First-principles data

Calculations on NiAs-type aluminum phosphide with r²SCAN yield a heat of formation of -0.4 eV/atom. Experiment gives AlP (zincblende, F-43m) a formation enthalpy of -164.4 kJ/mol (298.15 K).
Calculations on Mo5Ge3 (No. 140) with GGA-PBEsol yield a B_0 of 236 GPa.
Calculations on ordered Mg0.75Zn0.25Te (No. 121) with r2SCAN+rVV10 yield a density of 4.20 g/cm³, a signed distance to the hull of all other phases (positive above) of 13 meV/atom and a crystal binding energy relative to isolated atoms of 3.04 eV/atom.
With HSE, we obtain for Ca5P3F (No. 193) a calculated E_g^dir of 1.30 eV.
Calculations on the (100) Zr4AsTe5 surface (No. 12) with r²SCAN yield a surface energy σ of 0.1 J/m2.
With r²SCAN, we obtain for the (100) BiRb3O3 surface (No. 198) a surface energy σ of 0.3 J/m2.
With Boltzmann equation in the hybrid HSE06, we obtain for Sr2GeSe2S2 (No. 40) (temperature: 300) an average κ_L at room temperature (HSE06, BTE) of 0.776 W/m·K, a lowest directional lattice thermal conductivity at room temperature from the Boltzmann transport equation with HSE06 of 0.76 W/m·K, an anisotropy factor κ_lat(max)/κ_lat(min) at room temperature from the BTE with the HSE06 hybrid functional of 1.05, an average fractional linewidth Γ/ω at room temperature from the HSE06 phonon BTE of 3.53 % and a relative weight of the Wigner coherence term in κ_lat at room temperature (BTE with the HSE06 hybrid functional) of 17.95 %.
Calculations on SnY3N (No. 221) with r²SCAN yield a density of 6.03 g/cm³, a signed distance to the hull of all other phases (positive above) of 44 meV/atom, a crystal binding energy relative to isolated atoms of 5.28 eV/atom and an electronic density of states at the Fermi level N(E_F) of 0.54 per eV per atom.